Computed values

- C2CoN2S2 (C2/m), neutral carbon-on-cobalt antisite (C_{Co}), 28-atom cell, from the pure elements: PET-OMat-S (machine-learned potential) (remark: doubtful: it includes the strain energy of another functional's geometry) E_form 4.7 eV
- HfZrGeTiO8 (I-4), neutral Ge vacancy, 60-atom cell, from the pure elements: SevenNet-0 (machine-learned potential) E_form 10.9 eV
- CoF6Ti (Fm-3m), neutral missing cobalt atom (v_{Co}), 32-atom cell, from the pure elements: DFT (r2SCAN) (remark: not the ground state; doubtful) E_form 3.8 eV
- MgCdTi2O6 (R3), neutral Ti vacancy (site 2 of 2), 40-atom cell, from the pure elements: DFT (PBEsol) E_form 15.1 eV
- alpha-NaFeO2-type potassium bismuth disulfide, neutral argon interstitial defect (Ar_{i}), 28-atom cell, from the pure elements: MACE-MPA-0 (machine-learned potential) E_form 1.1 eV
- Ga5ScN6 (R3), neutral O interstitial, 24-atom cell, from the pure elements: WC (remark: doubtful: it includes the strain energy of another functional's geometry) E_form 1.0 eV
- As4CdMg4Zn (P1), neutral missing arsenic atom (v_{As}) (next to 1 Cd, 4 Mg and 2 Zn), 30-atom cell, from the pure elements: PET-OMAD-S (machine-learned potential) E_form 2.0 eV
- Mg3CdZn2O6 (Cm), neutral Cd-on-Zn antisite (site 1 of 2), 36-atom cell, from the pure elements: PBEsol+D3(BJ) (remark: doubtful: it includes the strain energy of another functional's geometry) E_form 0.8 eV
- HfSi4Ti (F222), neutral missing silicon atom (v_{Si}) (10-fold site), 36-atom cell, from the pure elements: DFT (PBEsol) E_form 2.7 eV
- As2GaIn (R3m), neutral indium-on-gallium antisite (In_{Ga}) (site 1 of 2), 32-atom cell, from the pure elements: MACE-MPA-0 (machine-learned potential) E_form 0.2 eV
- AlGa3In2P6 (P1), neutral missing indium atom (v_{In}) (site 2 of 2), 24-atom cell, from the pure elements: DFT (PBEsol) (remark: doubtful: it includes the strain energy of another functional's geometry) E_form 4.1 eV
- As3Br3Sb4 (P-1), neutral missing antimony atom (v_{Sb}) (site 2 of 2), 40-atom cell, from the pure elements: rev-vdW-DF2 (remark: doubtful: it includes the strain energy of another functional's geometry) E_form 0.6 eV